r²SCAN run on Zr₄PdHg in P4/mmm finished: ρ = 8.764 g/cm3, mean distance to the closest neighbouring atom = 2.989 Å, a-axis lattice constant = 3.333 Å, lattice constant c = 11.46 Å, average nearest-neighbor distance at the 12-coordinate Hg site = 3.157 Å
GGA-PBEsol run on Zr₃Ir₂PdAl₃ in P6̄2m finished: ρ = 9.131 g/cm3, mean distance to the closest neighbouring atom = 2.656 Å, a-axis lattice constant = 7.186 Å, lattice constant c = 3.438 Å, average nearest-neighbor distance at the 9-coordinate Ir site = 2.748 Å
GGA-PBEsol run on ordered Co₂Ge₀.₅Si₀.₅ in P4/mmm finished: ρ = 7.586 g/cm3, mean distance to the closest neighbouring atom = 2.267 Å, a-axis lattice constant = 3.725 Å, lattice constant c = 5.309 Å, average nearest-neighbor distance at the 4-coordinate Co site = 2.287 Å
HSE06 run on hexagonal antiperovskite Ba₃NBi finished: ρ = 6.142 g/cm3, mean distance to the closest neighbouring atom = 2.910 Å, a-axis lattice constant = 7.689 Å, lattice constant c = 6.707 Å, average nearest-neighbor distance at the 12-coordinate Bi site = 3.972 Å; vs experiment: a = 7.611, c = 6.679 Å (2H, BaNiO3 type)
r²SCAN run on Mg₂Sn₂SSe₃ in Pmm2 finished: ρ = 4.856 g/cm3, mean distance to the closest neighbouring atom = 2.739 Å, a-axis lattice constant = 3.985 Å, lattice parameter b = 5.794 Å, lattice constant c = 8.221 Å, average nearest-neighbor distance at the 6-coordinate Mg site = 2.778 Å
r²SCAN run on IrNi₂ZnB in P4/mmm finished: ρ = 11.00 g/cm3, mean distance to the closest neighbouring atom = 2.084 Å, a-axis lattice constant = 3.814 Å, lattice constant c = 4.005 Å, average nearest-neighbor distance at the 12-coordinate Zn site = 2.742 Å
r²SCAN run on Ti₂WNi in Fm3̄m finished: ρ = 9.678 g/cm3, mean distance to the closest neighbouring atom = 2.661 Å, a-axis lattice constant = 6.146 Å, average nearest-neighbor distance at the 8-coordinate Ni site = 2.661 Å
r2SCAN+rVV10 run on MoTe3S8 in R-3m finished: ρ = 4.305 g/cm3, mean distance to the closest neighbouring atom = 2.548 Å, a-axis lattice constant = 7.489 Å, lattice constant c = 17.52 Å, mean nearest-neighbour (NN) distance of tellurium for a coordination number of 6 = 2.653 Å, mean nearest-neighbour (NN) distance of molybdenum for a coordination number of 6 = 2.471 Å